Crystal	Space group	Functional	Result
Fe5 Ni4	I4/mmm	r2SCAN	Ni magnetic moment 0.75 μB
Al1 Au2 Ti1	P4/mmm	r2SCAN	Ti magnetic moment 0.89 μB